Calculated properties

transition-state theory on optB88-vdW//r2SCAN+rVV10 predicts that the reaction Ru(tmm)(CO)3 → Ru(tmm)(CO)2* + CO (Ru(tmm)(CO)3 = tricarbonyl(trimethylenemethane)ruthenium) at a full inhibitor layer of acetic acid (bound by AcOH + OH* → C2H3O2* + H2O; 3.4 per nm²) on a-SiO2 (4.1 OH/nm²) (lateral cell area 1.45 nm², under 10 Pa of gas) (remark: not checked against measurements; from a constrained structure, not a true saddle; one patch of a glass that a learned potential made; the constraint may raise the top; the slab has a lower form; with estimated vibrations) has a log k (base 10, k in s⁻¹) for the surface reaction from the adsorbed state at 250 °C of -6.9.